DFT results

Q: What does r2SCAN + one-dimensional multiphonon theory with HSE06 coupling give for cobalt at an interstitial site in monoclinic hafnia (total spin moment of 1 μB in the +2 charge state and 2 μB in the +1 charge state) (remark: a lower electronic state was found; from an extrapolated curve; other routes probably dominate; such values missed their lab check badly, and real capture can be far faster)?
A: The direct multiphonon electron capture cross-section at 300 K, charge state +2 is 6.9e-21 cm².